| Compound | Space group | Case | Functional | Remark | Result | experiment |
|---|---|---|---|---|---|---|
| CsBaSb4 | Pm, No. 6 | Cs_Ba[0] center, 36-atom supercell, referenced to the pure elements | DFT (PBE) | - | defect formation enthalpy ΔH_f 1.90 eV | - |
| Hg2PI | R3m, No. 160 | - | DFT (PBE) | - | unit-cell parameter a 4.442 angstrom; c 24.05 angstrom | - |
| TaNbC | P3m1, No. 156 | - | DFT (PBE) | doubtful: it includes the strain energy of another functional's geometry | formation energy per atom -0.61 eV/atom | - |
| B6As | R-3m, No. 166 | - | DFT (PBE) | - | unit-cell parameter a 6.158 angstrom; c 11.92 angstrom | a = 6.16, c = 11.93 Å (rhombohedral) |
| FeB-type TiSi | Pnma | (001) surface, 7.5 Å film | DFT (PBE) | - | WF 4.06 eV | - |
| AgInTe2 | R-3m, No. 166 | Te_In[0] center, calculated in a cell of 28 atoms | DFT (PBEsol) | - | density of states within about 0.4 eV of the Fermi energy 0.440 states/eV per atom | - |
| TiWCP | P-6m2, No. 187 | Va_P[0] center (next to 6 Ti), 32-atom supercell, referenced to the pure elements | PET-OMAD-S (machine-learned potential) | - | defect formation enthalpy ΔH_f 2.67 eV | - |
| Pt2HgSe3 | P-3m1, No. 164 | Va_Hg[0] center, 36-atom supercell, referenced to the pure elements | MACE-MPA-0 (machine-learned potential) | - | defect formation enthalpy ΔH_f 0.41 eV | - |